Computed values

gas-phase dissociative ionization e⁻ + Fe(CO)3(NMe3) → Fe(CO)2(NMe3)⁺ + CO + 2 e⁻ / B2GP-PLYP-D3(BJ)//ωB97X-D3(BJ) (remark: not checked against measurements; spin-contaminated; a ground state's spin is unsure) / thermochemical threshold energy at 0 K: 7.27 eV
dissociative ionization of gas-phase InCl3(NH3) by electron impact to give InCl2(NH3)⁺ + Cl + 2e⁻ / ωB97M-V//ωB97X-D3(BJ) (remark: not checked against measurements) / thermochemical threshold energy at 0 K: 11.00 eV
ion-pair production in the gas phase (e + ZnF(NH2) → ZnF⁺ + NH2⁻ + e) / CCSD(T)//ωB97X-D3(BJ) (remark: not checked against measurements) / thermochemical threshold energy at 0 K: 12.24 eV
dissociative ionization of gas-phase LuOF by electron impact to give LuF⁺ + O + 2e⁻ / B2GP-PLYP-D3(BJ)//ωB97X-D3(BJ) (remark: not checked against measurements) / thermochemical threshold energy at 0 K: 12.14 eV
the gas-phase dissociative electron attachment e⁻ + SiMeI3 → SiI3⁻ + CH3 / CCSD(T)//ωB97X-D3(BJ) (remark: not checked against measurements) / thermochemical threshold energy at 0 K: 0.36 eV
gas-phase dissociative electron attachment e⁻ + SnCl(NMe2) → SnCl⁻ + NMe2 / r2SCAN-D4//ωB97X-D3(BJ) (remark: not checked against measurements) / thermochemical threshold energy at 0 K: 1.18 eV
dissociative ionization of gas-phase CrCl2 by electron impact to give CrCl⁺ + Cl + 2e⁻ / CCSD(T)//ωB97X-D3(BJ) (remark: not checked against measurements) / thermochemical threshold energy at 0 K: 12.12 eV
gas-phase dissociative ionization e⁻ + CuF(dmap) → CuF + dmap⁺ (rearranged) + 2 e⁻, dmap: 1-dimethylamino-2-propoxo / r2SCAN-D4//ωB97X-D3(BJ) (remark: not checked against measurements) / thermochemical threshold energy at 0 K: 8.74 eV